DFT results

Compound  System  Functional  Remark  Result
Si-O bond breaking (Hf silicate cluster: Si(OH)₃-OHf(OH)₃, etching species: HF₂⁻, solvent: water)  3 further explicit waters, etchant at 1 mol/L, associative path  r2SCAN-D4/SMD//B3LYP-D4  this method missed its lab check; the change with temperature is unreliable; the metal has fewer neighbors than in many solids, so may react far more easily than its film; the metal may hold too few waters; forms with a further bridge, which can be much lower, were left out  log10 of the reaction rate per bond in 1/s from the Eyring equation at 80 °C with 1 M etchant 4.1
[WO₂(C₂H₃O₂)(OH)₃]²⁻(aq) + C₂H₄O₂(aq) ⇌ [WO₂(C₂H₃O₂)₂(OH)₂]²⁻(aq) + H₂O  ligand, in any protonation state: acetate  r2SCAN-D4/SMD//B3LYP-D4 with 12 explicit outer waters  not checked against measurements, and ωB97M-V/SMD's mean absolute error on binding constants is 1.8 log units  decadic logarithm of Keq at 25 °C 4.6